DFT results

## lithium niobite in No. 194, start: r²SCAN
G0W0@r2SCAN results
direct QP gap minus fundamental QP gap (G_0W_0 from r2SCAN): 0.00 eV

## KSnAs in P63mc, start: r²SCAN
G0W0@r2SCAN results
direct QP gap minus fundamental QP gap (G_0W_0 from r2SCAN): 0.02 eV